[r2SCAN+rVV10 on rescaled PBEsol geometries] RuAl (#221), atomic C adsorbate on the (110)-oriented surface, C line density of one atom per 10.3 Å of ledge, unreconstructed vicinal (5 4 -1) face with ledges along [1-11] and terraces 10.9 Å across (remark: this method missed its lab check; run without spin, though a magnetic state may lie lower): terrace-to-step segregation energy (lowest-energy site on each, positive for enrichment at steps) = 0.62 eV, ΔE_step per unit step length (C, terrace → step) = -60 meV/Å, log10 of the step-to-terrace site occupancy ratio (most stable site of each, dilute Boltzmann estimate at 25 °C) = 10.5, log10 of the step-to-terrace site occupancy ratio (most stable site of each, dilute Boltzmann estimate at 200 °C) = 6.6, log10 of the step-to-terrace site occupancy ratio (most stable site of each, dilute Boltzmann estimate at 400 °C) = 4.7